Calculated properties

a dielectric-dependent hybrid + spin-orbit coupling predicts that LaLuO3/Ba0.5Pb0.5ZrO3 on Ba0.5Pb0.5ZrO3(001) (remark: the hole barrier from the first layer into the second missed its lab check) has a valence band offset ΔE$_v$ (positive if lower in Ba$_{0.5}$Pb$_{0.5}$ZrO$_3$) of -0.268 eV.

r²SCAN + spin-orbit coupling gives InSnVF6 (space group P1) a magnetic anisotropy constant K of 0.011 MJ/m³ and a magnetocrystalline anisotropy (MCA) of 0.0096 meV per magnetic atom.

r²SCAN + spin-orbit coupling gives AlFeMn$_2$ (space group Imm2) an orbital magnetic moment of iron with spins along the b axis of 0.041 μB and a Fe orbital magnetic moment (spin quantization axis along a) of 0.040 μB.

r²SCAN with HSE06 band edges gives the Mo$_{V}$ defect in V$_8$BaO$_{21}$ (space group P$\bar{1}$) (Wyckoff site 2i, x = 0.46, y = 0.18, z = 0.08) (remark: further charges may be stable) an E$_c$ − ε(+/0) of 0.12 eV.